Computed values

Within r2SCAN+rVV10, RuMgCsCl6 in P312, no. 149 is found to have an in-plane electron effective mass m*_ab of 22 m_0.